Na₂HgCl₄ (sodium tetrachloromercurate(II)) [Cmmm] was studied in r2SCAN+rVV10, where its compression modulus equals 20 GPa.

Hf2TiSnB4 [R-3m] was studied in GGA-PBEsol, where its compression modulus equals 190 GPa.

Ga₂Nb₄C [Fd-3m] was studied in r²SCAN, where its compression modulus equals 205 GPa.

Sc₃As₂Te [P-3m1] was studied in r2SCAN+rVV10, where its compression modulus equals 85 GPa.